Computed values

Compound	Symmetry	Case	Functional	Result
Ca2AsPS6	#146	-1% (0001) biaxial strain	MACE-MPA-0+D3(BJ) (machine-learned potential)	strain-induced change in total energy 1.228 meV/atom; mean in-plane stress σ_∥ (positive = tensile) -0.870 GPa
SiO2	Cc	-0.8% biaxial strain in the (010) plane	non-SCC DFTB (tight binding)	strain-induced change in total energy 0.439 meV/atom; mean in-plane stress σ_∥ (positive = tensile) -0.615 GPa
GaNaO2	#166	(0001)-plane biaxial strain: +3%, cell clamped out of plane	PET-OMat-S (machine-learned potential)	strain-induced change in total energy 19.19 meV/atom; mean in-plane stress σ_∥ (positive = tensile) 8.988 GPa
Ga2HgS2Se2	#5	sheared by +4.5% between the [100] and [010] axes	DFT-r2SCAN	strain-induced change in total energy 4.774 meV/atom; tangential stress 1.385 GPa
Zn4CdS5	#160	sheared by +5.4% between the [0001] and [11-20] axes	DFT-PBEsol	strain-induced change in total energy 4.497 meV/atom; tangential stress 1.315 GPa
CsBrF2	Pnnm	+0.5% biaxial strain in the (010) plane	WC	strain-induced change in total energy 0.098 meV/atom; mean in-plane stress σ_∥ (positive = tensile) 0.119 GPa
Li2O	#225	under uniaxial strain of +4.5% in the [111] direction	rigid-ion Morse (force field)	strain-induced change in total energy 8.575 meV/atom; σ_uniaxial (tensile > 0) 7.340 GPa
Si2CN4	Aea2	+2.4% uniaxial strain along [100]	PET-MAD-S 1.6 (machine-learned potential)	strain-induced change in total energy 3.162 meV/atom; σ_uniaxial (tensile > 0) 3.204 GPa
GaCaH5	#4	+1% (001) biaxial strain	DFT-PBEsol	strain-induced change in total energy 0.521 meV/atom; mean in-plane stress σ_∥ (positive = tensile) 0.832 GPa
Al2In4P3Sb3	#156	under uniaxial strain of +1.6% in the [11-20] direction	MACE-MPA-0 (machine-learned potential)	strain-induced change in total energy 1.413 meV/atom; σ_uniaxial (tensile > 0) 0.970 GPa
HfTlS2Cl	#11	under uniaxial strain of -3% in the [010] direction	OFR2	strain-induced change in total energy 7.096 meV/atom; σ_uniaxial (tensile > 0) -2.836 GPa
Pb2HgSn3Se6	C2/m	-3% uniaxial strain along [010]	DFT-r2SCAN	strain-induced change in total energy 4.073 meV/atom; σ_uniaxial (tensile > 0) -1.453 GPa
GeS	#156	+2% (0001) biaxial strain	r2SCAN+rVV10	strain-induced change in total energy 5.467 meV/atom; mean in-plane stress σ_∥ (positive = tensile) 1.793 GPa
Hg3CdTe4	#121	sheared by +6.75% between the [001] and [110] axes	DFT-PBEsol	strain-induced change in total energy 9.969 meV/atom; tangential stress 1.384 GPa
CdZnSSe	#8	-1% (001) biaxial strain	Stillinger-Weber (force field)	strain-induced change in total energy 1.816 meV/atom; mean in-plane stress σ_∥ (positive = tensile) -1.232 GPa
Ba3CaTe4	Cmmm	+2% biaxial strain in the (001) plane	DFT (LDA)	strain-induced change in total energy 5.928 meV/atom; mean in-plane stress σ_∥ (positive = tensile) 1.270 GPa
delafossite AgAlO2	R-3m	-0.5% biaxial strain in the (0001) plane	DFT-PBEsol	strain-induced change in total energy 0.790 meV/atom; mean in-plane stress σ_∥ (positive = tensile) -1.914 GPa
1T-PtS2	P-3m1	+3.38% shear strain between [1-100] and [0001]	MACE-MPA-0+D3(BJ) (machine-learned potential)	strain-induced change in total energy 0.881 meV/atom; tangential stress 0.434 GPa
Cd4ZnS2Se3	#160	-1% (0001) biaxial strain	Stillinger-Weber (force field)	strain-induced change in total energy 2.136 meV/atom; mean in-plane stress σ_∥ (positive = tensile) -1.355 GPa
ZnMg2N2	#139	under uniaxial strain of +1% in the [100] direction	vdW-DF-C09	strain-induced change in total energy 0.934 meV/atom; σ_uniaxial (tensile > 0) 2.486 GPa
stannite CdCu2SiTe4	#121	-3% axial strain along [100] at fixed cross-section	PET-MAD-S 1.6 (machine-learned potential)	strain-induced change in total energy 5.754 meV/atom; σ_uniaxial (tensile > 0) -2.193 GPa
Sb2S2Te	#166	-0.75% (0001) biaxial strain	r2SCAN+D4	strain-induced change in total energy 0.906 meV/atom; mean in-plane stress σ_∥ (positive = tensile) -0.722 GPa
Nb3Rh	Pm-3n	+1% biaxial strain in the (111) plane	MACE-MPA-0 (machine-learned potential)	strain-induced change in total energy 2.877 meV/atom; mean in-plane stress σ_∥ (positive = tensile) 2.647 GPa
KNa4CuO2Se	P4/mmm	-1.5% uniaxial strain along [001]	MACE-MPA-0+D3(BJ) (machine-learned potential)	strain-induced change in total energy 1.100 meV/atom; σ_uniaxial (tensile > 0) -1.174 GPa
GaInS2	#160	-3% (0001) biaxial strain	SevenNet-l3i5+D3(BJ) (machine-learned potential)	strain-induced change in total energy 16.43 meV/atom; mean in-plane stress σ_∥ (positive = tensile) -3.930 GPa
In4N2PAs	#82	-1.5% (001) biaxial strain	DFT-r2SCAN	strain-induced change in total energy 3.082 meV/atom; mean in-plane stress σ_∥ (positive = tensile) -1.622 GPa
SeTe2	#1	+0.5% (001) biaxial strain	r2SCAN+D3(BJ)	strain-induced change in total energy 0.291 meV/atom; mean in-plane stress σ_∥ (positive = tensile) 0.292 GPa
ZnMg2As2	#156	(0001)-plane biaxial strain: -2.25%, cell clamped out of plane	DFT (LDA)	strain-induced change in total energy 11.20 meV/atom; mean in-plane stress σ_∥ (positive = tensile) -4.332 GPa
Ga2AsSb	#156	under uniaxial strain of +2.4% in the [11-20] direction	DFT-HSE06	strain-induced change in total energy 4.938 meV/atom; σ_uniaxial (tensile > 0) 2.475 GPa
chalcopyrite ZnSiN2	-	(001)-plane biaxial strain: +2.4%, cell clamped out of plane	PET-OMAD-S (machine-learned potential)	strain-induced change in total energy 15.62 meV/atom; mean in-plane stress σ_∥ (positive = tensile) 9.684 GPa
ZnHg3S2Te2	#25	+2.4% (001) biaxial strain	Stillinger-Weber (force field)	strain-induced change in total energy 5.221 meV/atom; mean in-plane stress σ_∥ (positive = tensile) 1.254 GPa
AlN	#136	+1% (110) biaxial strain	DFT-r2SCAN	strain-induced change in total energy 2.917 meV/atom; mean in-plane stress σ_∥ (positive = tensile) 4.514 GPa